Computed values

compound; symmetry; case; functional; remark; result
MnFe8Pt2Pd; Amm2; +2.25% shear strain between [001] and [010]; GGA-PBEsol; not the ground state; "spin polarisation of the electronic states near the Fermi level -25.82 %; largest atomic spin magnetic moment 3.116 μ_B; strain energy per atom 0.005 meV/atom; shear stress -0.011 GPa"
BaHfSn2O6 (barium hafnium tin oxide); P4mm; -; MACE-MPA-0 (machine-learned potential); without LO-TO splitting; top zone-centre optical mode 694 cm⁻¹